Calculated properties

PdGeF8 [C2] by r2SCAN -> density 4.69 g/cm³, cohesive energy 3.42 eV/atom
MnV2O5 [#2] by r²SCAN+U -> volume 12.2 Å³/atom
KZnCrF6 [#166] by r²SCAN+U -> calculated band gap 3.71 eV
CrThSe3 [#62] by r2SCAN -> volume 23.8 Å³/atom
BaPtC2 [P4/nmm] by r²SCAN+rVV10 -> density 6.69 g/cm³, energy above competing phases 115 meV/atom, cohesive energy 6.29 eV/atom
LaTh2PS4 [#33] by r²SCAN+rVV10 -> calculated least direct gap 0.77 eV
BaMn2ThO6 [#123], double counting: following, kelvin: 600 by PBEsol+DMFT at 600 K -> magnetic ions' share of the states at the poorer edge of the gap by DMFT, taken as 0 if there is no gap or a wide band sets it 0.0 %
B1 LaN by the RPA on formation and cohesion (on PBEsol's orbitals) -> formation energy by the RPA -1.35 eV per atom; vs observed: formation enthalpy -72 kcal/mol (NaCl type)
USeS [#189] by r2SCAN -> density 8.72 g/cm³, energy above competing phases 24 meV/atom, cohesive energy 5.35 eV/atom
BaZnSbH [P4/nmm] by PBE -> calculated band gap 0.00 eV
TmZn3 [#62] by r2SCAN -> density of Tm d states at the Fermi level 0.88 per eV per Tm atom
RbSn3As3 [#36] by r2SCAN -> volume 32.5 Å³/atom